Calculated properties

hydroxylated monoclinic HfO2(-111), with 2.3 terminal OH and 2.3 bridging OH per nm², after adding 6.1 HF per nm², one impact of a neutral 25 eV Ar atom, incident along the surface normal, aim point 0.1 Å from the topmost Hf, trajectory 1.56 Å from one H (0.9 Å above the top) and 1.62 Å from another H (0.8 Å above the top), T = 0 K by r2SCAN molecular dynamics (remark: not checked against measurements; one trajectory, not a mean) => exit angle of the HF ejected from the front (from the normal) 22 degrees, angle of reflection θr of Ar relative to the normal 47 deg, angle between the incoming and outgoing velocity vectors of the reflected argon 133 deg
protonolysis reaction Sn(CH₃)₄(g) + CH₃OH(g) → Sn(CH₃O)(CH₃)₃(g) + CH₄(g) by transition-state theory with Eckart tunneling on r2SCAN-D4//ωB97X-D3(BJ) (remark: the same calculation in ωB97M-V missed its lab check on rates) => log10 of the high-pressure-limit rate constant (cm³ molecule⁻¹ s⁻¹) at 100 °C -29.2, log10 of the high-pressure-limit rate constant (cm³ molecule⁻¹ s⁻¹) at 200 °C -25.9, log10 of the high-pressure-limit rate constant (cm³ molecule⁻¹ s⁻¹) at 300 °C -23.7, log10 of the high-pressure-limit rate constant (cm³ molecule⁻¹ s⁻¹) at 400 °C -22.2
the reaction MoH2Cp2* → MoH2(Cp)* + (Cp)* on Mo(321) precovered with 10.8 H per nm², 1.67 nm² cell by harmonic transition-state theory on RPBE//rev-vdW-DF2 (remark: may be too fast, as any rise to the separated fragments isn't counted) => log10 of the unblocked reaction probability per gas-surface encounter at 300 °C (no blocking by the layer) -1.9
bare Ru(0001) surface, C atom (in C5O5W; bonded to O and W; one of 3 alike) of the adsorbed product of the step W(CO)6 → W(CO)5* + CO*, adsorbed at an areal density of 0.99/nm² by r2SCAN on r2SCAN+rVV10 geometries (remark: the product may have lower forms) => Bader charge on C in the ground state 0.90 e, final-state partial charge on C from Bader analysis, including the charge of the core hole 0.26 e, Bader electron gain ΔN of the adsorbate in response to core ionization (overestimates the transferred charge) 0.92, spread of the C 1s initial-state shifts across like atoms (highest minus lowest) 0.14 eV